Calculated properties

Formula, Space group, Case, Theory, Remark, Result
monoclinic HfO2, P21/c, "Al on Hf's site next to Lu on Hf's site, charge -2, atom: O with 1 Al at 1.86 Å, 1 Hf at 2.07 Å and 1 Lu at 2.21 Å, 1.9 Å from the defect", DFT (r2SCAN), -, ground-state partial charge on oxygen from Bader analysis -1.45 e; change in O Bader charge relative to the perfect crystal -0.15 e
W at the Σ3 (112)[1-10] symmetric tilt grain boundary in fcc Cu, -, one solute atom per 0.63 nm², DFT (r2SCAN), this method missed its lab check, "segregation energy at the most stable site, relative to a substitutional site in bulk Cu (negative = favorable segregation) -0.21 eV"